Computed values

Q: What does RPBE//r2SCAN+rVV10 give for the reaction OH* + N2H4 → NHNH2* + H2O (surface group's replacement) on anatase TiO2(001) with a terminal hydroxyl coverage of 4.7 OH/nm² (lateral cell area of 1.28 nm²) (remark: not checked against measurements)?
A: The adsorption energy before reaction (negative if bound) is 0.23 eV, the reaction energy (from the separated reactants to the separated products) is 0.68 eV, the reaction energy (from the separated reactants to the separated products, at the best site found) is 0.30 eV, the reaction energy (from the separated reactants to the adsorbed products, before desorption) is 0.95 eV and the desorption energy of the gaseous product is -0.27 eV.

Task: estimate the HISS result for O vacancy in the vicinity of the a-In2O3/a-HfO2 interface (0.6 Å from interface 1 in a-In2O3, coordinated by 1 Hf and 2 In) (remark: one site in one model; a metastable level in HSE06; the glass itself may hold the carrier; the same calculation in HSE06 missed its lab check).
Answer: transition level above valence band of amorphous In2O3 (+1/0) 2.45 eV